Crystal & Symmetry & Theory & Result \\
\hline
MgMnP$_4$O$_{12}$ & No. 15 & r2SCAN+U & K$_0$ 65 GPa \\
Sr2Pt4ZnAs3 & P-4m2 & r2SCAN & resistivity–mean free path product along the worst axis 29.0 ×10⁻¹⁶ Ω m² \\
CaZnMn$_3$Si$_5$O$_{15}$ & No. 2 & r2SCAN+U & m*$_{DOS}$ (electrons) 0.45 m₀; 300 K effective density of conduction-band states N$_C$ 7.6e+18 per cm³; splitting between the lowest CB and the next like-spin CB 1.29 eV; m$_h$* 5.3 m₀; density of states effective mass of holes 7.7 m₀; effective density of states for holes at T = 300 K 5.3e+20 per cm³ \\
RbPtUSe3 & Cmcm & r2SCAN+rVV10 & g(E$_F$) 0.43 per eV per atom \\
Zn$_5$Ga & No. 65 & r2SCAN & average Bader volume per Zn atom 14.5 Å3; average Bader volume per Ga atom 16.6 Å3 \\
Y4TeSe3 & Pm-3m & r2SCAN+rVV10 & E$_F$-referenced center of mass of the occupied Se 4p partial DOS -5.17 eV \\
Y$_3$Al$_5$S$_{12}$ & No. 230 & HSE06 & calculated smallest valence-to-conduction band separation at the same k-point 3.09 eV; calculated energy gap including spin-orbit interaction 3.06 eV \\
Rb2AmCl6 & I4/m & r2SCAN+rVV10 & magnetization M 0.0 μB/atom \\
YAl$_2$Si$_2$ & No. 164 & r2SCAN & formation energy per atom -0.4 eV per atom \\
Fr$_2$TlAlH$_6$ & No. 225 & r2SCAN + spin-orbit coupling & spin splitting ΔE$_{VB}$ 0.00 meV; coefficient α of the SOC-induced valence-band spin splitting 0.00 eV Å; conduction-band spin splitting Δ$_c$ 0.00 meV; spin-splitting strength α in the conduction band 0.00 eV Å \\
double perovskite Sr$_2$YOsO$_6$ & - & r2SCAN & convex hull distance ΔE$_{hull}$ 0.0 meV atom⁻¹; cohesive energy (E$_{coh}$) 6.04 eV per atom; density ρ 6.63 g cm⁻³; spin-orbit-corrected formation energy per atom -2.755 eV per atom \\
Ca$_3$AgGa$_3$ & No. 12 & r2SCAN & spectral reflectance R(λ) at 450 nm 50 %; spectral reflectance R(λ) at 550 nm 54 %; spectral reflectance R(λ) at 633 nm 59 %; spectral reflectance R(λ) at 650 nm 59 % \\
monoclinic Sr2GaWO6 & P2_1/c, No. 14 & r2SCAN+U & magnetization M 0.1 μB/atom \\
Ac$_2$SnBr$_8$ & No. 12 & r2SCAN + spin-orbit coupling & r²SCAN bandgap including SOC 2.81 eV \\
Na$_2$CuNbS$_4$ & No. 111 & r2SCAN+rVV10 shifted to the HSE06 gap & refractive index extrapolated to infinite wavelength 1.95; ε$_∞$ 3.80; refractive index at 589 nm 2.06; zero-frequency electronic birefringence Δn(0) 0.196; birefringence at 589 nm 0.240; ν$_d$ 11 \\
BaNbSbO$_6$ & No. 163 & r2SCAN & G 38.1 GPa; E-modulus 100 GPa; transverse contraction ratio 0.32; density ρ 5.23 g cm⁻³; bulk modulus of elasticity 81.7 GPa; universal elastic anisotropy (A$_U$) 1.6 \\
K$_6$PuBr$_8$ & No. 148 & HSE06 & calculated smallest valence-to-conduction band separation at the same k-point 1.51 eV \\
C$_{12}$H$_{11}$N$_3$O$_5$ & No. 4 & r2SCAN+rVV10 & cell volume per atom 9 A^3/atom \\
YScAgIn & No. 216 & r2SCAN & real part of the relative permittivity at 633 nm -0.36; imaginary part of the dielectric function at 633 nm 13 \\
LaPdAs & No. 194 & r2SCAN & real part of the relative permittivity at 633 nm 7.7; imaginary part of the dielectric function at 633 nm 22 \\
Ta3S2 & Aem2 & r2SCAN & g(E$_F$) 0.071 per eV per atom \\
Cs$_2$Rb$_3$KBr$_6$ & No. 12 & r2SCAN+rVV10 & K–Br nearest-neighbor distance 3.38 Å; Rb–Br nearest-neighbor distance 3.38 Å; Cs–Br nearest-neighbor distance 3.53 Å \\
VP$_2$S$_6$ & No. 1 & r2SCAN+rVV10 shifted to the HSE06 gap & refractive index extrapolated to infinite wavelength 2.98; ε$_∞$ 8.88; refractive index at 589 nm 2.68; zero-frequency electronic birefringence Δn(0) 0.414; birefringence at 589 nm 0.470; E$_{onset}$ (direct absorption, α = 1/μm) 1.33 eV \\
Cu$_6$Ag & No. 139 & r2SCAN & G 45.5 GPa; E-modulus 124 GPa; transverse contraction ratio 0.36; density ρ 9.42 g cm⁻³; bulk modulus of elasticity 150 GPa; universal elastic anisotropy (A$_U$) 2.8 \\
La$_2$RuAu$_3$Al$_4$ & No. 115 & r2SCAN & g(E$_F$) 0.47 per eV per atom \\
TiW2Si6 & C222 & r2SCAN & total DOS at the Fermi energy calculated with SOC 0.31 per eV per atom; cohesive energy per atom with spin-orbit coupling (SOC) 5.65 eV per atom \\
BiCuSnSe$_3$ & No. 11 & r2SCAN+rVV10 & absolute value of the nuclear quadrupole coupling constant of copper 4.77 MHz; highest Cu NQR frequency 2.56 MHz; electric field gradient V$_{zz}$ at Sn 2.94 ×10²¹ V/m²; electric field gradient asymmetry η at the tin nucleus 0.07 \\
ScZnIn & No. 44 & r2SCAN & resistivity–mean free path product along the worst axis 22.9 ×10⁻¹⁶ Ω m²; current spin polarization 5 % \\
V$_3$Cr$_3$Si$_2$ & No. 25 & r2SCAN & max. atomic-sphere spin moment m$_s$ 0.97 μB; relative energy of the lowest-lying non-altermagnetic spin structure (lowest altermagnet taken as zero) -6.4 meV per magnetic atom \\
Gd(OH)S & P21/m & r2SCAN shifted to the HSE06 gap & index of refraction at 589 nm for light polarized perpendicular to the ab-plane 2.12; RI at 589 nm (along b) 2.16; n$_a$(589 nm) 2.34 \\
Sr$_3$Cu$_2$O$_7$ & No. 139 & r2SCAN & reflectance trough wavelength 480 nm; R at the reflectance dip 37 % \\
La$_2$SnTe$_5$ & No. 55 & r2SCAN+rVV10 & G 20.9 GPa; E-modulus 55.7 GPa; transverse contraction ratio 0.33; density ρ 6.82 g cm⁻³; bulk modulus of elasticity 55.1 GPa; universal elastic anisotropy (A$_U$) 0.62 \\